Calculated properties

With r²SCAN, we obtain for NaCaYCdF8 in I-4m2 a hull distance of 16 meV atom⁻¹, a cohesive energy of 4.96 eV per atom and a volumetric mass density of 4.38 g/cc.